Cu4 Hf2 Ni3 in C2/m, (001) face, d_slab = 18.1 Å
functional: DFT-r2SCAN
specific surface energy: 1.8 J m⁻²